{"formula": "NaKB10C2", "sg": "#87", "xc": "r2SCAN", "ε_inf": 5.67, "frequency of the lowest-lying optic mode at the zone centre [cm⁻¹]": 134, "highest optical phonon frequency for q → 0 including the nonanalytic term [cm⁻¹]": 1296}
{"formula": "Zr2ZnNaF11", "sg": "#12", "xc": "r2SCAN", "formation energy from the elements [eV atom⁻¹]": -3.6}
{"formula": "IrBeSi", "sg": "P4/nmm", "xc": "r2SCAN", "average volume per atom [Å³ per atom]": 12}
{"formula": "phosphorus(V) oxide", "sg": "#43", "experiment": "formation enthalpy -3096 kJ/mol for P4O10 (orthorhombic, 298 K)", "xc": "r2SCAN+rVV10", "formation energy from the elements [eV atom⁻¹]": -2.1}